DFT results

amorphous Zr90Al10 oxynitride with 25% N was studied in r2SCAN+rVV10 (remark: a learned potential made the glass; this method failed its lab check; its conductivities tend to be low), where its Allen–Feldman (AF) thermal conductivity at T = 300 K equals 1.03 W/m·K and its 300 K thermal diffusivity equals 0.419 mm²/s.
amorphous Hf51Si24Y19La6 oxide was studied in r2SCAN+rVV10 (remark: a learned potential made the glass; this method failed its lab check; its conductivities tend to be low), where its Allen–Feldman (AF) thermal conductivity at T = 300 K equals 0.729 W/m·K and its 300 K thermal diffusivity equals 0.312 mm²/s.
Within r2SCAN+rVV10, amorphous Al<sub>27.3</sub>Si<sub>10.6</sub>O<sub>62.1</sub> (remark: a learned potential made the glass; this method failed its lab check; its conductivities tend to be low) is found to have an Allen–Feldman (AF) thermal conductivity at T = 300 K of 1.28 W/m·K and a 300 K thermal diffusivity of 0.562 mm²/s.
Within r2SCAN+rVV10, amorphous In<sub>21.8</sub>Hf<sub>11.1</sub>Sn<sub>4.1</sub>O<sub>63</sub> (remark: a learned potential made the glass; this method failed its lab check; its conductivities tend to be low) is found to have an Allen–Feldman (AF) thermal conductivity at T = 300 K of 0.798 W/m·K and a 300 K thermal diffusivity of 0.321 mm²/s.
amorphous SiC:H (13 at.% Si, 76 at.% C and 11 at.% H, ρ = 2.265 g/cm³) was studied in r2SCAN+rVV10 (remark: a learned potential made the glass; this method failed its lab check; its conductivities tend to be low), where its Allen–Feldman (AF) thermal conductivity at T = 300 K equals 1.16 W/m·K and its 300 K thermal diffusivity equals 0.639 mm²/s.
Within r2SCAN+rVV10, amorphous In65Ge22Zn13 oxide (remark: a learned potential made the glass; this method failed its lab check; its conductivities tend to be low) is found to have an Allen–Feldman (AF) thermal conductivity at T = 300 K of 0.729 W/m·K and a 300 K thermal diffusivity of 0.296 mm²/s.
amorphous Ti<sub>20.7</sub>W<sub>7.4</sub>Si<sub>2.8</sub>O<sub>69.1</sub> was studied in r2SCAN+rVV10 (remark: a learned potential made the glass; this method failed its lab check; its conductivities tend to be low), where its Allen–Feldman (AF) thermal conductivity at T = 300 K equals 0.796 W/m·K and its 300 K thermal diffusivity equals 0.361 mm²/s.
Within r2SCAN+rVV10, amorphous Sb<sub>2</sub>Se<sub>3</sub> (remark: a learned potential made the glass; this method failed its lab check; its conductivities tend to be low) is found to have an Allen–Feldman (AF) thermal conductivity at T = 300 K of 0.181 W/m·K and a 300 K thermal diffusivity of 0.139 mm²/s.